First-principles data

At the DFT-r2SCAN level, lithium trifluoroberyllate (C2/c) shows a computed Eg of 9.25 eV.